First-principles data

r2SCAN predicts that BVO₄ (I4₁/amd) (fixed BTaO₄ cell) has a mean distance to the nearest neighbour of 1.584 Å and a mean distance from the V site to its 8 nearest neighbours of 2.045 Å. r2SCAN predicts that MgScInGa (Pmmm) has a formation energy of -0.45 eV/atom. WC gives BaZn₂Sn₃ (P6/mmm) (remark: doubtful: it includes the strain energy of another functional's geometry) a formation energy of -0.26 eV/atom. PBEsol gives TaVGa (Imma) a density of states within about 0.2 eV of the Fermi level of 0.733 states/eV per atom.